r2SCAN gives Cd1 O4 Ti1 Zn1 (Cmcm) a ΔEf of -2.20 eV/atom.